{"formula": "one Cl atom replacing one O atom in a-InGaZnO₄ at a reduced density of 5.24 g/cm³", "case": "at an O site originally bonded to Ga at 1.82 Å, Zn at 1.90 Å, In at 2.11 Å", "xc": "HSE06 (relaxed in HSE06)", "remark": "a learned potential made the glass; not checked against measurements; one site in one model", "ΔE_rxn of O vacancy filling (½Cl₂ reference, charge 0 → +1, EF = EC, negative when favored) [eV]": -1.70, "ΔE_rxn of O vacancy filling (½Cl₂ reference, charge +2 → +1, EF = EC, negative when favored) [eV]": -2.72}